HSE06 ΔSCF on r²SCAN+rVV10 geometries gives a surface Hf atom (bonded to 6 O and N, and to F of the adsorbate; 1.5 Å below the adsorbate-free surface's top heavy atom) beside intact adsorbed BF3 on amine-functionalized monoclinic HfO₂(001) bearing 3.8 bridging NH₂ and 3.8 bridging OH groups per square nanometer (coverage 0.95 per nm²) (remark: its lab check passed, but had no case like this; the surface is metastable, as it has a lower form; less sure for a transition metal in a compound) a Hf 4f7/2 relative binding energy (substrate line set to zero) of 0.41 eV.
RPBE ΔSCF on r²SCAN+rVV10 geometries gives a Hf atom (bonded to 4 I, and to 3 Si and 4 Ni of the surface) of intact adsorbed HfI4 on clean (010)-oriented NiSi surface (Pnma convention, b shorter than a and c) (coverage 0.89 per nm²) (remark: not checked against measurements; the thin slab distorts; the surface is metastable, as it has a lower form; partly dissociated, with a bond stretched by over 18%; at best metastable, as a reacted form is lower; less sure for a transition metal in a compound) a Hf 4f7/2 BE shift from Hf with 4 bonded I neighbors in HfI₄ vapor (WF of the adsorbate-free surface added) of -3.06 eV.
r²SCAN ΔSCF on r²SCAN+rVV10 geometries predicts that a Hf atom (in C11H24HfN3; bonded to 3 N and 5 C, and to O of the surface) of reacted HfCp(NMe2)3 (turned into C11H24HfN3 (with H from the slab, on O)) on OH/H-terminated Ge(100)-(2×1) (one of each per dimer, all OH on the same side of the dimer row) (coverage 0.78 per nm²) (remark: not checked against measurements; other products may be lower; less sure for a transition metal in a compound) has a Hf 4f7/2 core-level shift relative to Hf bonded to 3 N and 5 C in gas-phase HfCp(NMe2)3 of -0.27 eV, an initial-state part of the Hf 4f7/2 shift (relative to Hf bonded to 3 N and 5 C in gaseous HfCp(NMe2)3) of 0.88 eV and a final-state (screening) part of the Hf 4f7/2 shift (relative to Hf bonded to 3 N and 5 C in gaseous HfCp(NMe2)3) of -1.15 eV.
r²SCAN ΔSCF on r²SCAN+rVV10 geometries gives a Hf atom (bonded to 3 N and 5 C) of intact adsorbed HfCp(NMe2)3 on bare GaAs(110) (coverage 0.74 per nm²) (remark: not checked against measurements; less sure for a transition metal in a compound) a Hf 4f7/2 core-level shift relative to Hf bonded to 3 N and 5 C in gas-phase HfCp(NMe2)3 of 0.63 eV, an initial-state part of the Hf 4f7/2 shift (relative to Hf bonded to 3 N and 5 C in gaseous HfCp(NMe2)3) of 1.86 eV and a final-state (screening) part of the Hf 4f7/2 shift (relative to Hf bonded to 3 N and 5 C in gaseous HfCp(NMe2)3) of -1.23 eV.